amorphous indium-zinc oxide (1:1 In:Zn), In atom (bonded to 6 O; 2.79 Å from the defect) at interstitial H (charge -1; as a hydroxyl; nearest metals Zn at 2.5 Å, Zn at 2.7 Å, In at 2.8 Å, In at 2.8 Å and In at 3.0 Å) | LAK on r2SCAN geometries (remark: such values missed their lab check, which had only other elements; a learned potential made the glass; it may ionize in a larger cell; metals trap two of the electrons, and in HSE06 such forms are almost never as stable as charge +1) | quadrupole coupling C_Q of ¹¹⁵In 170 MHz
elementary step SiHCl<sub>3</sub>* → SiCl<sub>3</sub>* + H* on the Si termination of Mo<sub>3</sub>Si(110) at 16.3 nm⁻² O precoverage, A = 1.35 nm² | harmonic transition-state theory on optB88-vdW//rev-vdW-DF2 (remark: the same calculation in rev-vdW-DF2 missed its lab check on clean surfaces' barriers; the surface itself rearranges; counts from the reactant's rearranged layer; the top may be too high, as its layer is in a higher form than the reactant's; the search may have missed a lower arrangement of the layer; may include a further rebuilding of the surface; only an estimate, as no saddle converged; may be too fast, as any rise to the separated fragments isn't counted) | log10 of the reaction probability per collision from the gas (300 °C, if the layer doesn't block it) -9.0
corundum (alumina), Na-on-Al substitution, charge +1, spin 3/2, about C3 symmetry, nucleus: Na with 6 O at 2.12 to 2.23 Å, part of the defect, 2.12 Å from the atom with the most spin | DFT-HSE06 (remark: the ground state is unsure; the isotropic part lacks core polarization) | principal ²³Na hyperfine value (smallest in size) 9.53 MHz | principal ²³Na hyperfine value (middle in size) 12.5 MHz | principal ²³Na hyperfine value (largest in size) 12.5 MHz
hydroxylated rutile SnO2(110), with 4.7 terminal OH and 4.7 bridging OH per nm², ordered monolayer of the silanetriol C12H28O3Si (O-H* + R-Si(OH)3 → O-Si(OH)2R* + H2O, R = dodecyl), molecules packed at 3.11 per nm², 2 to a cell | optB88-vdW on rev-vdW-DF2 geometries (remark: this kind of calculation missed its lab check; sensitive to the slab's thickness; such changes were mostly too negative; the silanes aren't cross-linked) | change in work function on coating (the step in the vacuum level, with no band bending) 0.22 eV
HZO (HfZrO<sub>4</sub>) (Pc), Sc-on-Hf substitution, polar orthorhombic phase, Hf and Zr in alternate (001) planes, charge +1, spin 1, about C1 symmetry, nucleus: O with 1 Sc at 2.15 Å, 1 Hf at 2.25 Å and 1 Zr at 2.27 Å, with the most spin, mean of 2 alike | DFT-HSE06 (remark: a lower, rearranged state exists) | principal ¹⁷O hyperfine value (smallest in size) 36.5 MHz | principal ¹⁷O hyperfine value (middle in size) 38.0 MHz | principal ¹⁷O hyperfine value (largest in size) -145 MHz | core-polarization part of the isotropic ¹⁷O hyperfine coupling 52.2 MHz
clean (10-10) surface of GaN, surface Ga atom (bonded to 3 N, and to P of the adsorbate; 0.1 Å below the adsorbate-free surface's top heavy atom) beside intact adsorbed PH3, at a coverage of 1.01/nm² | r2SCAN ΔSCF on r2SCAN+rVV10 geometries (remark: its lab check passed, but had no case like this; its calibration, in a metal, may not carry over) | core-level Ga 2p3/2 binding energy (from the vacuum level of the adsorbate-free surface, calibrated to one measured line) 1121.96 eV
tetragonal (P42/nmc) ZrO<sub>2</sub> doped with 6.25 at.% Sn (cation basis), epitaxial constraint: polar phase (111), biaxial strain 0%, orientation of lowest energy for this phase, 1 SQS, Zr<sub>30</sub>Sn<sub>2</sub>O<sub>64</sub> | r2SCAN+rVV10 | volume per cation site 33.74 Å³ | mean in-plane stress (positive if tensile) 0.1 GPa
TiBr4 adsorbed on Al-terminated Al3Ti(110) precovered with 5.7 C2H5 per nm², 1.4 nm² cell | rev-vdW-DF2 | longest Ti-Br bond length within the adsorbate 2.34 Å